1. vanadium(IV) selenide (Pnma, no. 62), constrained to the HfSe₂ lattice: DFT-PBEsol magnetization M 0.40 μB per atom